Hf2GeSiO8 in Pm by PW91 (remark: doubtful: it includes the strain energy of another functional's geometry) => E_form -2.71 eV atom⁻¹
As1 In1 Pt2 in Pmn2_1 by DFT (PBEsol) => lattice parameter a 3.703 Å, lattice parameter b 6.297 Å, cell parameter along the c axis 6.088 Å, mass density 13.57 g cm⁻³, mean nearest-neighbour (NN) spacing 2.568 Å
NaMn2InTe4 in I-42m by optB88-vdW => E_form -0.31 eV atom⁻¹
Al4 As5 In2 N1 in P3m1, constrained to the Ga2Al4NAs5 lattice by DFT (PBEsol) => mean nearest-neighbour (NN) spacing 2.302 Å, average distance from the In site to its 4 nearest neighbors 2.442 Å
S2 Zr1 in P2_1/c, biaxial ε_∥ = +2.4%, (001) plane by DFT-LDA => CBM effective mass 0.66 m_e
ordered Sn0.5Ge0.5 in P-3m1 by DFT (PBEsol) => K_0 49 GPa
In3 Pd8 Sb1 in P-6m2 by DFT (PBEsol) => density of states within about 0.4 eV of the Fermi energy 0.428 states/eV per atom
Mo1 S8 Sn2 V1 in C2/m by MACE-MPA-0 (machine-learned potential) => arithmetic mean of the Voigt and Reuss shear moduli 22.45 GPa, VRH-averaged elastic modulus E 56.04 GPa
Co1 Pt1 in Pm-3m, constrained to the CoFe lattice by revTPSS => net spin moment 0.98 Bohr magnetons per atom [expt.: unstrained Co1 Pt1 (tetragonal, P4/mmm): saturation moment per atom 1.18 μB]
Ge1 Hf2 O8 Zr1 in Amm2 by DFT (PBEsol) => mass density 8.355 g cm⁻³, mean nearest-neighbour (NN) spacing 1.957 Å, lattice parameter a 3.567 Å, lattice parameter b 6.867 Å, cell parameter along the c axis 10.53 Å, average distance from the Ge site to its 4 nearest neighbors 1.901 Å
ordered Ba0.5Sr0.5ZrO3 in Pmm2, biaxial ε_∥ = -0.75%, (001) plane by LAK => calculated minimum vertical band gap 4.331 eV
scheelite ZrGeO4, uniaxial strain ε = +2.25% along [001] by GLLB-SC => CBM effective mass 0.84 m_e